First-principles data

r²SCAN+rVV10 with HSE06 band edges run on In(101) [I4/mmm]/Ba2NF(10-14) [R-3m] contact (remark: this method failed a lab check: a barrier's change between two metals on one substrate) finished: electron barrier = 0.405 eV, hole barrier = 1.43 eV
r²SCAN+rVV10 run on O8PbSn3 [P2/m, monoclinic], partner: Au(111) finished: work of adhesion to Au(111) by r2SCAN+rVV10 = 1.05 J/m²
r²SCAN+rVV10 with HSE06 band edges run on DyH2(110) [Fm-3m]/YAlO3(100) [Pnma] contact (remark: this method failed a lab check: a barrier's change between two metals on one substrate; 4f levels left out) finished: electron barrier = 2.09 eV, hole barrier = 5.26 eV
r²SCAN+rVV10 run on TiH2(101) [I4/mmm]/MgGeN2(010) [Pna2_1], fit 3 finished: shortest distance across = 1.85 Å, interface dipole = 0.103 eV
a dielectric-dependent hybrid+SOC run on β-Ga2O3/β-AlGaO3 heterostructure, pseudomorphic on β-Al0.5Ga1.5O3(010) finished: electron barrier from the first layer into the second = 1.10 eV, calculated first layer's gap = 5.16 eV, calculated second layer's gap = 6.26 eV
r²SCAN+rVV10 run on Pt2B(0001) [P6_3/mmc]/AlSb(111)A [F-43m], fit 2 finished: shortest distance across = 2.53 Å, interface dipole = 1.76 eV
HSE06+SOC run on Ge/SiGe (Ge fraction 0.5) heterostructure, pseudomorphic on Si0.5Ge0.5(001) finished: electron barrier from the first layer into the second = -0.238 eV, hole barrier from the first layer into the second = 0.525 eV, calculated first layer's gap = 0.681 eV, calculated second layer's gap = 0.968 eV
r²SCAN+rVV10 run on Ti(0001)/BaO-ended BaZrO3(001) (cubic perovskite type) stack (remark: this method failed a lab check: a work of adhesion's change between two substrates) finished: work of separation = 1.44 J/m², work of adhesion (at most twice the metal's surface energy) = 1.44 J/m², contact angle = 114 degrees
r²SCAN run on MgPtY [P-62m, hexagonal], (10-10) facet finished: surface energy = 1.3 J/m2
r²SCAN+rVV10 with HSE06 band edges run on P63/mmc Pm(0001) on R-3m MgAl2Se4(0001) (remark: this method failed a lab check: a barrier's change between two metals on one substrate; 4f levels left out) finished: electron barrier = 0.0760 eV, hole barrier = 1.88 eV
r²SCAN+rVV10 run on AlF3(01-12) [R-3c]/HfO2(100) [P4_2/nmc] finished: work of separation = 0.588 J/m², shortest distance across = 2.18 Å, interface dipole = -0.638 eV
r²SCAN+rVV10 run on Fm-3m Al(111) on P42/mnm MgTa2O6(101), fit 2 (remark: this method failed a lab check: work of separation) finished: work of separation = 0.760 J/m²
r²SCAN+rVV10 run on R3m NiS(11-20) on Fm-3m K2Te(111) finished: shortest distance across = 3.12 Å, interface dipole = 2.04 eV
r²SCAN run on AsMnNdO [P4/nmm, tetragonal] finished: strain at the best match to Fe(001) that keeps its symmetry = 0.4 %, smallest cell that fits Fe(001) within 2% = 16 Å², strain at the best simple match to Fe(001) that keeps its symmetry = 0.4 %, strain at the best simple match to Fe(001) = 0.4 %
r²SCAN+rVV10 run on CuSe2(010) [Pnnm]/AlGaN2(100) [Pmc2_1] [wurtzite (11-20)], fit 2 (remark: this method failed a lab check: work of separation) finished: work of separation = 0.729 J/m²
r²SCAN run on C2Ta3 [Fddd, orthorhombic] finished: bulk modulus = 273 GPa
r²SCAN+rVV10 run on ZnS(111)A [F-43m]/Sb2Te2Se(0001) [R-3m], fit 2 finished: work of separation = 0.328 J/m², shortest distance across = 3.06 Å, interface dipole = 0.243 eV
r²SCAN+rVV10 run on TiSi(210) [Pnma]/C(100) [Fd-3m], fit 2 (remark: this method failed a lab check: work of separation) finished: work of separation = 3.06 J/m²
r²SCAN+rVV10 with HSE06 band edges run on MgNb2O6(110) [Pbcn] on CaNb2O6(010) [Pbcn], fit 2 finished: valence offset (film less substrate) = 0.221 eV, conduction offset (film less substrate) = 0.118 eV
r²SCAN run on O4Pd2Y [I4_1/a, tetragonal] finished: bulk modulus = 175 GPa
r²SCAN+rVV10 with HSE06 band edges run on RbBr(100) [Fm-3m] on CaO(100) [Fm-3m] finished: valence offset (film less substrate) = -1.74 eV, conduction offset (film less substrate) = -1.69 eV
r²SCAN+rVV10 run on Fm-3m Li2S(111) on Pnma SnSe(100) finished: work of separation = 0.333 J/m², shortest distance across = 2.87 Å, interface dipole = -0.481 eV
r²SCAN+rVV10 run on ScF3(110) [Pm-3m]/IrF3(10-14) [R-3c] finished: work of separation = 2.02 J/m², shortest distance across = 1.98 Å, interface dipole = 0.842 eV
r²SCAN run on BeGa2P4Sn [I-42m, tetragonal] finished: bulk modulus = 83 GPa